DFT results

When AuSbSe in C2/m is calculated with SCAN, the density of electronic states g(E) within roughly 0.2 eV on either side of the Fermi level is 0.207 states/eV per atom.
We ran HSE06 hybrid DFT on Al3B2As5 in Imm2 and found that its calculated VBM–CBM gap is 1.40 eV.